Simulation summary

formula  symmetry  method  remark  ΔE relative to Cmcm [meV atom⁻¹]
hexagonal ZrSi<sub>2</sub>  P6/mmm  MACE-MPA-0 (machine-learned potential)  -  358.6
cristobalite-type AlPO<sub>4</sub>  I-4  DFT (LDA)  -  14.67
akimotoite (MgSiO3)  R-3  SCAN+rVV10  -  -132.7
orthorhombic MgSO<sub>4</sub>  Pmn2<sub>1</sub>  r²SCAN+D4  doubtful: it includes the strain energy of another functional's geometry  26.75
orthorhombic InVO<sub>4</sub>  Pnc2  DFT-r2SCAN  -  60.48
wolframite-type MgMoO<sub>4</sub>  P2/c  r²SCAN+rVV10  -  -23.22
cubic ZrSi  F-43m  DFT-HSE06  doubtful: it includes the strain energy of another functional's geometry  1429